Computed values

Task: estimate the r2SCAN+rVV10 result for the reaction HfCp(NMe2)3 → C11H22HfN3* + H* (by C-H scission; HfCp(NMe2)3 = (cyclopentadienyl)tris(dimethylamido)hafnium) at a full inhibitor layer of acetic acid (bound by AcOH → C2H3O2* + ½ H2; 7.4 per nm²), less one molecule per cell, on clean W(110) (cell footprint 1.48 nm²).
Answer: reacting C-H distance at the transition state 1.93 Å, reacting H-W distance at the transition state 1.93 Å and reacting C-W distance at the transition state 3.75 Å

Q: What does r2SCAN+rVV10 give for the reaction HfCp(OMe)3 → C8H13HfO3* + H* (by C-H scission; HfCp(OMe)3 = (cyclopentadienyl)trimethoxohafnium) at a full inhibitor layer of acetic acid (bound by AcOH → C2H3O2* + ½ H2; 7.6 per nm²), less one molecule per cell, on bare Ru(0001) (1.57 nm² cell)?
A: The reacting C-H distance at the transition state is 1.66 Å, the reacting H-Ru distance at the transition state is 1.61 Å and the reacting C-Ru distance at the transition state is 2.29 Å.

Q: What does r2SCAN+rVV10 give for the reaction Hf(NMe2)4 → C8H23HfN4* + H* (by C-H scission; Hf(NMe2)4 = tetrakis(dimethylamido)hafnium) at a full inhibitor layer of trichloro(propyl)silane (bound by Si(nPr)Cl3 → SiC3H7Cl2* + Cl*; 2.0 per nm²) on clean Cu(111) (cell footprint 1.48 nm²) (remark: an unconfirmed saddle; the inhibitors move aside, over an unknown barrier)?
A: The reacting C-H distance at the transition state is 1.59 Å, the reacting H-Cu distance at the transition state is 2.04 Å and the reacting C-Cu distance at the transition state is 2.82 Å.